Simulation summary

compound, case, functional, remark, peak polar displacement between the walls as a share of the uniform layer's
charge-neutral 180° DW in monolayer NbOI2-type TiOI2, "started between two chains, two walls per 2 cells", LDA, "not checked against measurements; the wall may be at a saddle, and functionals differ widely", 0.97